* β-Si3N4, (O_{N} + O_{N}) complex, lowest-energy configuration for each charge state: HSE (remark: the pair may not be bound; its two charges lie on unlike sites or axes; not checked against measurements) ε(+2/0) − E_VBM at ΔV/V = -1.5% (hydrostatic) 3.196 eV, ε(+2/0) − E_VBM at ΔV/V = +1.5% (hydrostatic) 2.976 eV, thermodynamic transition level ε(+2/0) relative to the valence band maximum under -2% biaxial strain in the (001) plane 3.378 eV, thermodynamic transition level ε(+2/0) relative to the valence band maximum under +2% biaxial strain in the (001) plane 2.813 eV, CTL (+2/0) from the valence band edge at -1% strain, [100] uniaxial loading, most favourable orientation 3.116 eV, CTL (+2/0) from the valence band edge at +1% strain, [100] uniaxial loading, most favourable orientation 3.033 eV
* SiH3N(C(CH3)(NCH3))(CH3) adsorbed on Co/Si-terminated CoSi(100): detailed balance with unit sticking on optB88-vdW//rev-vdW-DF2 (remark: the same calculation in rev-vdW-DF2 missed its lab check on binding energies; some starts fell apart, so it may be short-lived) log10 k_des (s⁻¹) at 200 °C -7.1, log10 k_des (s⁻¹) at 300 °C -2.3, log10 k_des (s⁻¹) at 400 °C 1.0